Simulation summary

| Crystal | Symmetry | System | Functional | Remark | Result |
|---|---|---|---|---|---|
| the gas-phase reaction Hf(NH2)(NMe2)3 → Hf(NH2)(NMe2)2 + NMe2 | - | - | a collision-limit estimate on CCSD(T)//PBE0-D3(BJ) | not checked against measurements | common logarithm of an upper bound on the high-pressure-limit rate constant in s⁻¹ at 200 °C -23.9; common logarithm of an upper bound on the high-pressure-limit rate constant in s⁻¹ at 300 °C -16.4; common logarithm of an upper bound on the high-pressure-limit rate constant in s⁻¹ at 400 °C -11.1 |
| wurtzite AlN co-doped with Zn (16.7% of cation sites) and Ta (8.33% of cation sites) | - | zero stress, one Al₃₆Zn₈Ta₄N₄₈ special quasirandom structure (SQS) | DFT (PBEsol) | not checked against measurements | a-axis length 3.166 angstrom; cell length c 5.047 angstrom |
| CHCHCHCHCHO + O → CHCHCHCCHO + OH reaction with all species adsorbed on Cu(111) | - | - | r²SCAN+rVV10//rev-vdW-DF2 | the same calculation in rev-vdW-DF2 missed its lab check | ΔE‡ from the separately adsorbed reactants 1.15 eV |
| surface reaction between N(CH3)2* and N2H4* giving HN(CH3)2* and NH2NH* on molybdenum (321) | - | - | RPBE//rev-vdW-DF2 | a much lower path may exist | ΔE‡ from the separately adsorbed reactants 1.39 eV |
| perovskite-phase SrGeO₃ | - | space group I4/mcm, zero stress, pseudocubic axes with a ≤ b ≤ c | DFT (PBEsol) | the same calculation in PBEsol on the r2SCAN+rVV10 structure missed its lab check; its symmetry isn't settled; the gap is narrow, which makes responses unsure | ε∞ along a 5.03; optical dielectric constant along the b axis 5.03; ε∞ along c 4.98 |
| an isolated pair of neutral Rh and Ir atoms | - | lowest electronic state found, head-on collision, by centre-of-mass energy | scalar-relativistic r²SCAN | not checked against measurements | apsis of the collision at 300 eV 0.960 angstrom; apsis of the collision at 1000 eV 0.732 angstrom; apsis of the collision at 3000 eV 0.539 angstrom |
| the gas-phase reaction Ti(NMe2)4 + H2S → Ti(NMe2)3(SH) + HNMe2 | - | - | ωB97M-V//PBE0-D3(BJ) | not checked against measurements; the barrier from the reactants' complex may be much higher | enthalpy of activation at 298 K (one step, relative to separated reactants) 5.1 kJ/mol; single-step Gibbs energy of the transition state relative to separated reactants at 298 K and 1 bar 50 kJ/mol; single-step Gibbs energy of the transition state relative to separated reactants at 500 K and 1 bar 81 kJ/mol; single-step Gibbs energy of the transition state relative to separated reactants at 700 K and 1 bar 111 kJ/mol |
| BN | F4̄3m, cubic | Fe interstitial, net charge +2 per defect, number density 1 x 10^20/cm^3, scattering by free charge carriers excluded | r²SCAN + T-matrix and Boltzmann transport | this method missed its lab check on dopants that give free carriers; the defect's scattering is probably a little low; rough, as a distortion around the defect is nearly unstable | lattice thermal conductivity κL at 200 K 275 W/(m K); lattice thermal conductivity κL at 400 K 194 W/(m K); lattice thermal conductivity κL at 600 K 180 W/(m K) |
| reaction Rh(EtCp)(cod)* + O* → Rh(cyclo[CH2CH2CHCHCH2CHCHCH])(EtCp)* + OH* on Rh(111) | - | cod: 1,5-cyclooctadiene | rev-vdW-DF2 | this method missed its lab check | ΔE‡ from the separately adsorbed reactants 1.32 eV |
| Sr-doped polar orthorhombic ZrO₂ (Pca2₁) with Sr on 3.12% of cation sites and charge-compensating vacancies on 1.56% of O sites | - | (111) thin film, in-plane biaxial strain -2%, one Zr₃₁SrO₆₃ quasirandom supercell, homogeneous ferroelectric switching along the Pbcm path in which O²⁻ penetrates the cation planes | HSE06 on r²SCAN+rVV10 geometries | not checked against measurements | polarization switching barrier 144.1 meV per formula unit |
| hydroxylated rutile SnO2(110), with 4.7 terminal OH and 4.7 bridging OH per nm², after adsorbing 0.8 HCl per nm² | - | reaction HCl(g) → HCl(surface, split or whole), surface unit cell of 1.29 nm² | RPBE//r²SCAN+rVV10 | not checked against measurements; sensitive to the slab's thickness | cumulative average reaction energy up to this coverage, starting from zero -0.62 eV |
| 4H-SiC | - | Ga atom occupying a Si lattice site next to a C vacancy, h site of Si, k site of C, net magnetization 1 μB in the 0 charge state and 0 μB in the -1 charge state, 0 charge state in a metastable structure | DFT (r2SCAN) | a lower electronic state was found; from an extrapolated curve; such barriers missed their lab check, and real ones can be far lower | classical thermal barrier for hole capture from the 1D configuration-coordinate model, starting charge state -1 1.49 eV |
| Al₂Ca | Fd3̄m, cubic | Al vacancy | r²SCAN + dilute-defect thermodynamics | not checked against measurements | effective defect formation energy in the stoichiometric compound at low temperature 1.36 eV |
| a-InGaZnO₄ (cooling rate 270 K/ps) | - | O atom (bonded to 2 In and 2 Ga; 3.92 Å from the defect) at an O vacancy (charge 0; the missing O was bonded to 1 In, 2 Ga and 1 Zn; nearest metals In at 1.2 Å, Ga at 1.7 Å, Ga at 2.3 Å, Zn at 2.6 Å and In at 3.6 Å) | DFT (r2SCAN) | not checked against measurements; a learned potential made the glass; with the core hole its sign may differ | ΔEB(O 1s, initial state) with respect to the pristine-film O average 1.00 eV; initial-state O 1s core-level binding energy shift relative to the same atom in the defect-free structure 0.41 eV |
| supported Bi_6 cluster on Ru(0001) with a quarter-monolayer (2×2) adlayer of hcp-site O | - | non-reacted adsorption configuration | DFT (PBEsol) | the same calculation in r2SCAN+rVV10 missed its lab check; a larger cell may hold a lower, longer shape; the flat form isn't level | energy of the heaped or upright form less the flat-lying form -0.27 eV |
| WSi2 | I4/mmm | dissolved Li, rich limits set by the pure elements or spontaneous vacancies, ignoring other compounds | DFT (r2SCAN) | this method missed its lab check; may not be converged with the cell's size; this route is in doubt | equilibrium activation energy Q for diffusion via Si vacancies in the W-rich limit, measured from its lowest-energy site 2.57 eV; equilibrium activation energy Q for diffusion via Si vacancies in the Si-rich limit, measured from its lowest-energy site 3.03 eV |